Simulation summary

* ZrPt₃Se₅Te₃ [No. 156]: r²SCAN+rVV10 mass density 8.523 g/cm3, average nearest-neighbour interatomic distance 2.636 angstrom, unit-cell parameter a 3.827 angstrom, c-axis lattice parameter 22.33 angstrom, mean distance d_avg of the 6 nearest atoms from the Zr site 2.881 angstrom
* In₂AsSb [No. 216]: r2SCAN meta-GGA mass density 5.557 g/cm3, average nearest-neighbour interatomic distance 2.708 angstrom, unit-cell parameter a 12.68 angstrom
* HgSnAs₂ [No. 8]: DFT (PBEsol) mass density 6.838 g/cm3, average nearest-neighbour interatomic distance 2.615 angstrom
* arsenic monoselenide (AsSe) [No. 216], at 4.5 GPa: r²SCAN+D3(BJ) mass density 4.757 g/cm3, average nearest-neighbour interatomic distance 2.594 angstrom, min. NN distance for As 2.594 angstrom; vs measured: AsSe (monoclinic, P21/c) at ambient pressure: density 4.811 g/cm³
* Sr₄Ru₂CoNiSi₄ [No. 39]: r2SCAN meta-GGA mass density 4.476 g/cm3, average nearest-neighbour interatomic distance 2.605 angstrom, unit-cell parameter a 8.119 angstrom, b-axis length 8.103 angstrom, c-axis lattice parameter 17.65 angstrom
* MnFe₂Sn [No. 123]: DFT (PBEsol) mass density 9.265 g/cm3, average nearest-neighbour interatomic distance 2.553 angstrom, unit-cell parameter a 4.039 angstrom, c-axis lattice parameter 6.270 angstrom, mean distance d_avg of the 8 nearest atoms from the Sn site 2.556 angstrom
* SnC₂N₂Te₂ [No. 2]: r²SCAN+rVV10 mass density 4.206 g/cm3, average nearest-neighbour interatomic distance 1.562 angstrom, unit-cell parameter a 5.166 angstrom, b-axis length 6.044 angstrom, c-axis lattice parameter 11.02 angstrom, average distance from the Te site to the atoms in its nearest-neighbour shell 2.011 angstrom
* Ag3SO4F [P-43m], -3.6% biaxial strain in the (001) plane: HSE06 hybrid DFT mass density 5.749 g/cm3, average nearest-neighbour interatomic distance 1.895 angstrom, minimum distance from F to its nearest neighbors 2.432 angstrom, longest F bond length in the first coordination shell 2.889 angstrom, ε_⊥ (normal to the (001) plane) 6.129 %